Within PET-OMAD-S (machine-learned potential), the (001) face of La5RuTe4 (lanthanum ruthenium telluride) (space group I4/m) (film 12.8 angstroms in thickness) is found to have a surface energy per unit area of 0.39 J m-2.
Li at the Mg position (Li_{Mg}) in Mg-Pt-Ag-Ga compound MgPtAgGa (space group F-43m) (1 out of 8) was studied in PBEsol, where its electronic DOS in a window of about ±0.4 eV centered on the Fermi energy equals 0.316 states/eV per atom.